Crystal; System; Method; Remark; Energy of dissociation at 0 K [eV]
YH⁻ + H dissociation channel of isolated YH2⁻; -; ωB97M-V//ωB97X-D3(BJ); not checked against measurements; 3.20
the gas-phase dissociation RuI2(CO)2⁺ → RuI2(CO)⁺ + CO; -; ωB97M-V//ωB97X-D3(BJ); "not checked against measurements; a ground state's spin is unsure"; 1.73
gas-phase dissociation SiMe2I2⁺ (rearranged) → SiMeI2 + CH3⁺; -; ωB97M-V//ωB97X-D3(BJ); not checked against measurements; 4.77
gas-phase dissociation Nb(NtBu)Cl2⁺ → NbCl2⁺ + NtBu; -; ωB97M-V//ωB97X-D3(BJ); not checked against measurements; 5.63
gas-phase dissociation HfF4(SMe2)⁺ (in loosely held pieces) → HfF4⁺ + Me2S; -; ωB97M-V//ωB97X-D3(BJ); not checked against measurements; 5.73
gas-phase dissociation MnOBr2⁺ (rearranged) → MnOBr⁺ (rearranged) + Br; -; ωB97M-V//ωB97X-D3(BJ); not checked against measurements; 1.81
gas-phase dissociation HNEtMe⁺ → NHEt + CH3⁺; parent molecule: ethylmethylamine; ωB97M-V//ωB97X-D3(BJ); not checked against measurements; 5.10
gas-phase dissociation In(SiMe3)Cl2⁻ → In(SiMe3)Cl + Cl⁻; -; ωB97M-V//ωB97X-D3(BJ); not checked against measurements; 1.94
gas-phase dissociation ZrF4(py)⁺ (in loosely held pieces) → ZrF3(py)⁺ + F; py: pyridine; ωB97M-V//ωB97X-D3(BJ); not checked against measurements; 2.21
reaction Co(CO)(NO)(PH3)⁺(g) → Co(CO)(PH3)⁺(g) + NO(g); -; ωB97M-V//ωB97X-D3(BJ); "not checked against measurements; unsure, as CCSD(T) disagrees; spin-contaminated"; 0.84
the gas-phase dissociation Si(NH2)(OMe)2⁺ → Si(NH2)(OMe)⁺ + OCH3; -; ωB97M-V//ωB97X-D3(BJ); not checked against measurements; 5.28
the gas-phase dissociation LuI2⁻ → LuI + I⁻; -; ωB97M-V//ωB97X-D3(BJ); not checked against measurements; 2.00
gas-phase dissociation V(vinyl)Cl3⁻ → VCl3 + C2H3⁻; -; ωB97M-V//ωB97X-D3(BJ); "not checked against measurements; unsure, as CCSD(T) disagrees"; 4.91
dissociation of rearranged CFClI2⁺ into CFClI and I⁺ in the gas phase; -; ωB97M-V//ωB97X-D3(BJ); not checked against measurements; 2.75
anion dissociation (SiOCl2⁻ → SiOCl + Cl⁻, gas phase); -; ωB97M-V//ωB97X-D3(BJ); not checked against measurements; 2.51
removal of one neutral chlorine atom from SnCl3(NC4H8)⁺ in vacuum to leave SnCl2(NC4H8)⁺; ligand: pyrrolidino; ωB97M-V//ωB97X-D3(BJ); "not checked against measurements; the ion is at best metastable"; 3.18